First-principles data

Q: What does G0W0 with spin-orbit coupling give for Li<sub>4</sub>TlBiO<sub>6</sub> [P2/c, No. 13]?
A: The computed energy band gap is 1.65 eV.

Q: What does r2SCAN+rVV10 give for K<sub>2</sub>MgSiS<sub>4</sub> [P4<sub>2</sub>/mcm, No. 132]?
A: The V/N is 23.0 A^3/atom.

Task: estimate the r2SCAN result for TaNbN3 [Pmmn].
Answer: modulus of rigidity 184 GPa and Young's modulus 469 GPa

Task: estimate the r2SCAN result for Ti3Co4Be7Si [R-3m].
Answer: B<sub>0</sub> 150 GPa

Q: What does HSE06 give for Li3Ag14IBr18 [P31m]?
A: The computed energy band gap is 0.78 eV.

Task: estimate the r2SCAN result for CoAlO<sub>3</sub> [R3c, No. 161].
Answer: total magnetic moment per atom 0.00 Bohr magnetons per atom

Task: estimate the r2SCAN result for the Ti<sub>7</sub>MoN<sub>8</sub>(100) surface [Fm-3m, No. 225].
Answer: r2SCAN-calculated hydrogen adsorption energy ΔE_H -0.51 eV, r2SCAN-calculated nitrogen adsorption energy ΔE_N -0.62 eV and E<sub>ads</sub>(H) − E<sub>ads</sub>(N) (r2SCAN) 0.11 eV

Q: What does r2SCAN give for LiTi<sub>16</sub>Ta<sub>5</sub>C<sub>14</sub>O<sub>9</sub> [Cm, No. 8]?
A: The total magnetic moment per atom is 0.00 Bohr magnetons per atom.

Q: What does DD-r2SCANH with spin-orbit coupling give for AlAsSe<sub>3</sub> [C2/m, No. 12]?
A: The DD-r²SCANH direct–fundamental gap difference E<sub>g</sub>,dir − E<sub>g</sub> is 0.31 eV.

Q: What does r2SCAN give for Mn<sub>3</sub>ScN<sub>4</sub> [I4/mmm, No. 139]?
A: The V/N is 9.8 A^3/atom.

Task: estimate the r2SCAN+rVV10 result for rhombohedral CsNbWN₄ [R3̄m].
Answer: calculated density 5.08 g/cm^3, E<sub>hull</sub> (compound itself excluded from the hull) 41 meV/atom and cohesive energy 5.82 eV/atom

Q: What does G0W0 with spin-orbit coupling give for Sb<sub>4</sub>TeSe<sub>5</sub> [P2<sub>1</sub>/c, No. 14]?
A: The computed energy band gap is 1.10 eV.

Q: What does r2SCAN+rVV10 give for WSi2N4 [R3m]?
A: The total magnetic moment per atom is 0.00 Bohr magnetons per atom.

Task: estimate the r2SCAN result for Rb<sub>2</sub>Zn<sub>2</sub>ThSeS<sub>4</sub> [Cmc2<sub>1</sub>, No. 36].
Answer: formation energy -1.51 eV/atom

Q: What does HSE06 give for Na<sub>2</sub>BeO<sub>2</sub> (sodium beryllate) [Ibam, No. 72]?
A: The computed energy band gap is 5.52 eV.

Task: estimate the a learned potential, on a structure that the potential relaxed and DFT didn't result for BaGe<sub>2</sub>Bi [R-3m, No. 166].
Answer: MLIP-relaxed volume (no DFT relaxation) 28.15 A^3/atom, MLIP formation energy (MLIP-relaxed structure, no DFT relaxation) -0.426 eV/atom and MLP-predicted formation energy with respect to competing phases for a structure relaxed by the MLP only, without DFT 103 meV/atom